Compound & System & Method & Remark & Result \\
\hline
fcc Cu(111) / 7 atomic planes of N-terminated rock-salt TiN(111) / hcp Ru(0001) junction & listed from the bottom up, matched at 13:9:12 surface cells, strained by up to 2.5%, each crystal's close-packed rows turned from the last one's by 14° then 30° & r²SCAN & this method missed its lab check; an idealized interface & W_ad of the Cu(bottom)/TiN interface 1.84 J/m²; interfacial adhesion energy of the top Ru on TiN 2.64 J/m² \\
W-terminated WC-type WC(0001) / fcc Cu(111) junction & listed from the bottom up, matched at 3:4 surface cells, strained by up to 0.1%, each crystal's close-packed rows turned from the last one's by 30° & PBEsol & the same calculation in r2SCAN missed its lab check; an idealized interface & W_adh for WC (bottom)/Cu (top) 3.69 J/m² \\
fcc-Rh(111)/C40-VSi₂(0001) interface & listed from the bottom up, matched at 3:1 surface cells, strained by up to 1.4%, close-packed rows parallel & RPBE & the same calculation in r2SCAN missed its lab check; an idealized interface & work of adhesion between lower rhodium and upper VSi₂ 4.24 J/m² \\
BCC Mo(110)/BCC Mo(110) contact with a cubic (B1) TiN(001) interlayer 2 atomic layers thick & listed from the bottom up, matched at 7:5:7 surface cells, strained by up to 2.6%, each crystal's close-packed rows turned from the last one's by 9° then 9° & RPBE & the same calculation in r2SCAN missed its lab check; an idealized interface & interfacial adhesion energy of the top Mo on TiN 2.11 J/m² \\
rock-salt TiN(001) / bcc W(110) junction & listed from the bottom up, matched at 12:15 surface cells, strained by up to 1.7%, each crystal's close-packed rows turned from the last one's by 8° & PBEsol & the same calculation in r2SCAN missed its lab check; an idealized interface & W_adh for TiN (bottom)/W (top) 2.62 J/m² \\
the hcp Ti(0001) / bcc Mo(110) junction & the lowest in energy of 3 small samples, listed from the bottom up, matched at 14:15 surface cells, strained by up to 0.7%, close-packed rows parallel, with about 50% of the atoms exchanged at random between the two interfacial planes & RPBE & the same calculation in r2SCAN missed its lab check; the mixing is imposed, and needn't be stable & work of adhesion (WoA) at the bottom Ti/top Mo interface, incl. demixing energy 4.71 J/m² \\
coincidence interface of Rh(111) with bcc Ta(110) & matched at 6:5 surface cells, rotated by 19.5°, Ta strained by -0.4% and -2.4% & PBEsol & the same calculation in r2SCAN missed its lab check; an idealized interface & thermodynamic work of adhesion 5.51 J/m² \\
bcc Ta(110) / bcc W(110) junction & listed from the bottom up, strained by up to 2.1%, close-packed rows parallel & r²SCAN & this method missed its lab check; an idealized interface & work of adhesion between lower Ta and upper W 6.51 J/m² \\
fcc-Al(111)/CsCl-structured IrAl(110) heterointerface & listed from the bottom up, matched at 13:7 surface cells, strained by up to 1.1%, close-packed rows parallel & RPBE & the same calculation in r2SCAN missed its lab check; an idealized interface & work of adhesion between lower aluminum and upper IrAl 2.36 J/m² \\
bcc W(110) / C11b WSi2(110) junction & listed from the bottom up, matched at 10:4 surface cells, strained by up to 0.5%, each crystal's close-packed rows turned from the last one's by 5° & r²SCAN & this method missed its lab check; an idealized interface & work of adhesion between lower tungsten and upper WSi₂ 4.71 J/m² \\
Ti-terminated C49 TiSi2(010) / 7 atomic planes of N-terminated rock-salt TiN(111) / Ti-terminated C49 TiSi2(010) junction & listed from the bottom up, matched at 3:5:3 surface cells, strained by up to 2.2%, close-packed rows parallel & RPBE & the same calculation in r2SCAN missed its lab check; an idealized interface; a lower structure may exist & work of adhesion, TiN and upper TiSi₂ 2.77 J/m² \\
the fcc Cu(111) / 4 atomic planes of bcc Nb(110) / fcc Cu(111) junction & listed from the bottom up, matched at 14:10:14 surface cells, strained by up to 2.1%, each crystal's close-packed rows turned from the last one's by 9° then 9°, the two leads aligned & RPBE & the same calculation in r2SCAN missed its lab check; an idealized interface & W_ad (Nb/upper Cu) 2.53 J/m² \\
the fcc Rh(111) / Pd3Si-terminated Fe2P-type Pd2Si(0001) junction & listed from the bottom up, matched at 16:3 surface cells, strained by up to 2.1%, each crystal's close-packed rows turned from the last one's by 21° & r²SCAN & this method missed its lab check; an idealized interface; it has moments that may be an artifact; a lower structure may exist & work of adhesion between lower rhodium and upper Pd₂Si 3.11 J/m² \\
the hcp Os(0001) / bcc Mo(110) junction & listed from the bottom up, matched at 15:14 surface cells, strained by up to 0.7%, each crystal's close-packed rows turned from the last one's by 11° & RPBE & the same calculation in r2SCAN missed its lab check; an idealized interface & work of adhesion between lower Os and upper Mo 4.48 J/m² \\
Cu(001)/Rh(001) interface between fcc Cu and fcc Rh & listed from the bottom up, coherent, strained by up to 3.1%, close-packed rows parallel & RPBE & the same calculation in r2SCAN missed its lab check; an idealized interface & work of adhesion between lower Cu and upper Rh 3.27 J/m² \\
the fcc Cu(111) / Ca-terminated CrB-type CaSi(010) junction & listed from the bottom up, matched at 6:2 surface cells, strained by up to 1.9%, close-packed rows parallel & PBEsol & the same calculation in r2SCAN missed its lab check; an idealized interface; a lower structure may exist & work of adhesion between lower copper and upper CaSi 1.48 J/m² \\
the bcc Mo(110) / fcc Rh(111) junction & listed from the bottom up, matched at 9:11 surface cells, strained by up to 2.2%, each crystal's close-packed rows turned from the last one's by 5° & r²SCAN & this method missed its lab check; an idealized interface; it has moments that may be an artifact & work of adhesion between lower Mo and upper Rh 5.11 J/m² \\
the hcp Ru(0001) / 7 atomic planes of hcp Ti(0001) / hcp Ru(0001) junction & listed from the bottom up, matched at 16:13:16 surface cells, strained by up to 1.5%, each crystal's close-packed rows turned from the last one's by 14° then 14° & RPBE & the same calculation in r2SCAN missed its lab check; an idealized interface & W_ad (Ti/upper Ru) 4.35 J/m² \\
Os2Al3-type Ru2Al3(110) / 4 atomic planes of hcp Ru(0001) / Os2Al3-type Ru2Al3(110) junction & listed from the bottom up, matched at 3:15:3 surface cells, strained by up to 2.3%, each crystal's close-packed rows turned from the last one's by 25° then 25° & RPBE & the same calculation in r2SCAN missed its lab check; an idealized interface & work of adhesion (W_adh) of the upper Ru₂Al₃ to the Ru interlayer 3.33 J/m² \\
the fcc Ir(111) / C11b MoSi2(110) junction & listed from the bottom up, matched at 3:1 surface cells, strained by up to 2.2%, close-packed rows parallel & PBEsol & the same calculation in r2SCAN missed its lab check; an idealized interface & work of adhesion between lower iridium and upper MoSi₂ 4.87 J/m² \\
the coincidence interface of B20 CoSi(001) with Ru(0001) & matched at 5:15 surface cells, rotated by 11.6°, Ru strained by 2.5% and -1.4% & RPBE & the same calculation in r2SCAN missed its lab check; an idealized interface; the interface was relaxed in a higher electronic state; its electronic or magnetic state is unsure & thermodynamic work of adhesion 3.06 J/m² \\
contact between the (110) face of body-centered cubic molybdenum and the (001) face of HfSi₂ in the C49 structure & listed from the bottom up, matched at 12:3 surface cells, strained by up to 2.9%, each crystal's close-packed rows turned from the last one's by 17° & PBEsol & the same calculation in r2SCAN missed its lab check; an idealized interface & work of adhesion between lower molybdenum and upper HfSi₂ 3.89 J/m² \\
hcp Ru(0001) / 4 atomic planes of W2N (fcc metal with ordered N in half of its octahedral holes)(001) / hcp Ru(0001) junction & listed from the bottom up, matched at 15:5:15 surface cells, strained by up to 2.4%, each crystal's close-packed rows turned from the last one's by 4° then 4° & PBEsol & the same calculation in r2SCAN missed its lab check; an idealized interface; a layer is distorted or partly rebuilt; a lower structure may exist & interfacial adhesion energy of the top Ru on W₂N 4.51 J/m² \\
hcp Ru(0001) / 4 atomic planes of CsCl-type RuAl(110) / hcp Ru(0001) junction & listed from the bottom up, matched at 15:8:15 surface cells, strained by up to 2.6%, close-packed rows parallel & RPBE & the same calculation in r2SCAN missed its lab check; an idealized interface & interfacial adhesion energy of the top Ru on RuAl 3.92 J/m² \\
N-terminated rock-salt TaN(111) / L12 Al3Sc(111) junction & listed from the bottom up, matched at 13:4 surface cells, strained by up to 1.6%, each crystal's close-packed rows turned from the last one's by 14° & RPBE & the same calculation in r2SCAN missed its lab check; an idealized interface; a lower structure may exist & W_adh for TaN (bottom)/Al₃Sc (top) 1.16 J/m² \\
CsCl-type RuAl(110) / one sheet of h-BN / CsCl-type RuAl(110) junction & listed from the bottom up, matched at 5:12:5 surface cells, strained by up to 1.4%, each crystal's close-packed rows turned from the last one's by 5° then 5°, taking the sheet's zigzag rows & r2SCAN+rVV10 & the same calculation in r2SCAN missed its lab check; an idealized interface; a layer is distorted or partly rebuilt; it has moments that may be an artifact & work of adhesion (between the h-BN and the upper RuAl) 0.86 J/m² \\
interface between bcc Mo(110) and CsCl-structured NiAl(110) & listed from the bottom up, matched at 6:4 surface cells, strained by up to 2.5%, each crystal's close-packed rows turned from the last one's by 16° & r²SCAN & this method missed its lab check; an idealized interface & work of adhesion between lower molybdenum and upper NiAl 3.70 J/m² \\
hcp Ru(0001) / 4 atomic planes of fcc Rh(111) / hcp Ru(0001) junction & listed from the bottom up, strained by up to 0.4%, close-packed rows parallel & PBEsol & the same calculation in r2SCAN missed its lab check; an idealized interface & W_ad (Rh/upper Ru) 5.50 J/m² \\
rock-salt TiN(001) / CsCl-type RuAl(110) junction & listed from the bottom up, matched at 4:3 surface cells, strained by up to 2.9%, each crystal's close-packed rows turned from the last one's by 11° & PBEsol & the same calculation in r2SCAN missed its lab check; an idealized interface & W_adh for TiN (bottom)/RuAl (top) 2.26 J/m² \\
MnP-type NiSi(010) / rock-salt TiN(001) junction & listed from the bottom up, matched at 5:16 surface cells, strained by up to 2.4%, each crystal's close-packed rows turned from the last one's by 3° & PBEsol & the same calculation in r2SCAN missed its lab check; an idealized interface; a lower structure may exist & W_adh for NiSi (bottom)/TiN (top) 1.39 J/m² \\
coincidence interface of Al-terminated θ-CuAl2(001) with Ti(0001) & matched at 3:15 surface cells, rotated by 15°, Ti strained by 0.1% and -3.6% & RPBE & the same calculation in r2SCAN missed its lab check; an idealized interface; the partner is strained, as a thick film wouldn't be; the partner has distorted; the interface was relaxed in a higher electronic state; its electronic or magnetic state is unsure & thermodynamic work of adhesion 2.79 J/m²; work of separation W_sep without interfacial atom transfer 2.82 J/m² \\
Mo/TaN/Mo trilayer of bcc Mo(110) and Ta-terminated rock-salt TaN(111), 7 atomic planes thick & listed from the bottom up, matched at 6:5:6 surface cells, strained by up to 0.9%, each crystal's close-packed rows turned from the last one's by 19° then 19° & RPBE & the same calculation in r2SCAN missed its lab check; an idealized interface & interfacial adhesion energy of the top Mo on TaN 4.58 J/m² \\